Simulation summary

1. PbIn2S4 in Pnma, (302) surface: r2SCAN+rVV10 surface energy σ 0.61 J/m2
2. rhombohedral CdBa$_{2}$TeO$_{6}$ in #148, (0001)-oriented surface: r2SCAN meta-GGA surface energy σ 1.08 J/m2
3. tetragonal AlBiSeCl$_{4}$ in #82, (112)-oriented surface: r2SCAN+rVV10 surface energy σ 0.21 J/m2
4. cubic Bi$_{2}$Ca$_{3}$Ge$_{3}$O$_{12}$ in #230: r2SCAN meta-GGA heat of formation -2.20 eV atom⁻¹